crystal, space group, method, dNN(Cu–F) [Å], dNN(Fr–F) [Å]
FrCuF4, P4/mbm, r²SCAN, 1.76, 3.20